| Compound | Case | Theory | Remark | Result |
|---|---|---|---|---|
| OH-terminated amorphous TiO2 (4.1 OH nm⁻²) | reaction C2H5O* + H2O → EtOH + OH* at a full inhibitor layer of ethanol (bound by EtOH + OH* → C2H5O* + H2O; 4.1 per nm²), supercell area 1.46 nm², p_gas = 10 Pa | transition-state theory on r²SCAN+rVV10 | this method missed its lab check on layers' densities and losses; one patch of a glass that a learned potential made | log10 of the desorption rate constant of the gaseous product in s⁻¹ at 250 °C 11.7; log10 of the reactive sticking probability at 250 °C -3.4 |
| Ruddlesden-Popper Sr3Ti2O7 with 4 Ca for Sr in 2 formula units | lowest arrangement found, stress-free, space group Cmc21 | r²SCAN+rVV10 | not checked against measurements | effective CN of Sr atoms 10.8; largest strontium shift from the ideal position 0.02 angstrom; mean distance between titanium and its coordinating neighbours 1.947 angstrom; shortest nearest-neighbour bond length at Ti sites 1.914 angstrom; effective CN of Ti atoms 5.9; largest titanium shift from the ideal position 0.15 angstrom |
| H-terminated Si(001)-(2×1) under −3.0% in-plane strain | reaction H(g) + H* → H2(g) (abstraction by a radical) at a surface Si atom, periodic surface cell, 2.22 nm² | r²SCAN+rVV10 | this method missed its lab check on barriers; no saddle was found | activation barrier from the start of the path 0.00 eV; energetic span δE, max(E_j − E_i) with state j after state i, desorption included 0.03 eV |
| gaseous MnCl2⁻ | quintet, anion of: manganese dichloride | ωB97X-D3(BJ) | - | net Hirshfeld charge on the Mn atom -0.12 e; net charge on each Cl atom from Hirshfeld population analysis -0.44 e; net Hirshfeld spin population at the Mn site 3.89; spin population (Hirshfeld) of each chlorine atom 0.05 |
| gas-phase reaction MgBr2 → MgBr + Br | - | a collision-limit estimate on r²SCAN-D4//PBE0-D3(BJ) | not checked against measurements | upper-bound log10 k(p→∞) at 200 °C, with k in s⁻¹ -27.1; upper-bound log10 k(p→∞) at 300 °C, with k in s⁻¹ -19.5; upper-bound log10 k(p→∞) at 400 °C, with k in s⁻¹ -14.1 |
| otherwise Cl-covered Si(001)-2×1 | reaction Cl* + H* → HCl(g) (recombinative desorption) at the two atoms of one dimer (Ge-Cl and Ge-H), 2.36 nm² cell | r²SCAN+rVV10 | not checked against measurements | energy of reaction to the separated products 2.11 eV; reaction energy, final state = products on the surface before desorption 1.65 eV; E_des of the gaseous product 0.46 eV |
| indiffusion of atomic nitrogen at the aluminum/scandium-terminated Al3Sc(111) surface | θ_N = 1.1 atoms/nm², lowest surface minimum → lowest subsurface minimum ≤ 2.15 Å deep | RPBE on rescaled rev-vdW-DF2 geometries | not checked against measurements | effective barrier for the overall process, ZPE not included 0.50 eV |
| aqueous reaction of HCl with Si(NH2)2(OH)–NHSiH3 (a molecular model of silicon nitride) to cleave the Si–N linkage | 3 extra explicit H2O, [preassociated etchant] = 1 M, associative mechanism | r²SCAN-D4/SMD//B3LYP-D4 | this method missed its lab check | free energy of the pre-reaction complex with respect to the isolated reactants at 25 °C -34.0 kJ mol⁻¹; ΔG(separated reactants → TS1) for Si-O formation with 3 H transfers at 25 °C 12.5 kJ mol⁻¹; ΔG of the first intermediate (adduct) vs. separated reactants at 25 °C -84.1 kJ mol⁻¹; Gibbs free energy of TS2 (3 H transfers) relative to the separated reactants at 25 °C -7.8 kJ mol⁻¹; second-intermediate free energy referenced to the free reactants (adduct, 25 °C) -51.6 kJ mol⁻¹; Gibbs free energy of TS3 (Si-Cl bond formation) relative to the separated reactants at 25 °C 23.9 kJ mol⁻¹ |
| OH-terminated amorphous HfO2 (6.7 OH nm⁻²) | reaction O-H* + HfCp(NMe2)3 → O-Hf(C5H5)(NMe2)2* + HNMe2 (HfCp(NMe2)3 = (cyclopentadienyl)tris(dimethylamido)hafnium) at a full inhibitor layer of ethanethiol (bound by EtSH + OH* → C2H5S* + H2O; 3.3 per nm²), supercell area 1.19 nm², p_gas = 10 Pa | transition-state theory on optB88-vdW//r²SCAN+rVV10 | not checked against measurements; a surface atom is drawn up, over an unknown barrier; an unconfirmed saddle; one patch of a glass that a learned potential made; with estimated vibrations | k_B T² d ln k/dT for the reaction from the adsorbed state at 250 °C 0.84 eV; log10 k_fwd (k_fwd in s⁻¹, adsorbed reactant) at 250 °C 2.8; decadic logarithm of the reverse reaction rate constant, k in s⁻¹, at 250 °C 7.0; log10 of the reactive sticking probability at 250 °C -6.4 |
| a-InGaZnO4 (cooling rate 270 K/ps) | O atom (bonded to 1 Ga and 3 Zn; 3.46 Å from the defect) at interstitial H (charge -1; as a hydroxyl; nearest metals Zn at 2.5 Å, In at 2.5 Å, In at 2.7 Å, Zn at 2.7 Å and Zn at 2.8 Å) | r2SCAN | not checked against measurements; a learned potential made the glass; the structure isn't a minimum in HSE06; it may ionize in a larger cell; metals trap two of the electrons, and in HSE06 such forms are almost never as stable as charge +1; includes a lasting rearrangement of the glass; without the cell's charged background, about 0.2 eV higher per unit of positive charge; with the core hole its sign may differ | O 1s BE shift (initial state only) vs. mean O BE of the defect-free film 0.78 eV; initial-state O 1s core-level shift (CLS) from the same atom's binding energy in the pristine structure 0.50 eV |
| cubic diamond (C) | substitutional vanadium, minimum-energy configuration at every charge state | r2SCAN | - | relaxation volume for q = +1, E_F at the VBM 9.8 Å^3; relaxation volume in charge state +1 with the Fermi level at the conduction band minimum 10.7 Å^3; biaxial strain coefficient of the formation energy ((001) plane, tensile strain positive) in charge state +1, Fermi energy at the valence-band maximum -495 meV/%; minimum ∂E_form/∂ε over orientations, uniaxial tension along [110] with lateral relaxation, charge state +1, Fermi level at E_v -339 meV/%; maximum strain derivative of the defect formation energy over orientations, uniaxial tension along [110], charge state +1, Fermi level at the VBM -149 meV/% |
| beta-Si3N4 | oxygen interstitial adjacent to phosphorus incorporated on the silicon sublattice (O_i–P_Si), charge 0, spin 1/2, about Cs symmetry, nucleus: Si with 4 N at 1.73 to 1.75 Å, 3.34 Å from the atom with the most spin, mean of 2 alike | r²SCAN on HSE06 geometries | - | spin density integrated over the atom's Voronoi cell 0.000 electrons |